Sc2ZrNi4Ge2Si2 (Immm) | DFT-r2SCAN | ⟨ε_2^inter⟩ (800–2500 nm) 26
Y2TaNi9 (P4/mmm) | DFT-r2SCAN | ⟨ε_2^inter⟩ (800–2500 nm) 20
NdZn11 (I41/amd) | DFT-r2SCAN | ⟨ε_2^inter⟩ (800–2500 nm) 45
Ti2AuAl3 (R-3m) | DFT-r2SCAN | ⟨ε_2^inter⟩ (800–2500 nm) 33
Sc5Hf2Zr4 (C2/m) | DFT-r2SCAN | ⟨ε_2^inter⟩ (800–2500 nm) 33
Zr4MnRu3 (P4/mmm) | DFT-r2SCAN | ⟨ε_2^inter⟩ (800–2500 nm) 38
Mg2Pd4AuBi (R-3m) | DFT-r2SCAN | ⟨ε_2^inter⟩ (800–2500 nm) 33
Ba2Ga7Ge (P-4m2) | DFT-r2SCAN | ⟨ε_2^inter⟩ (800–2500 nm) 29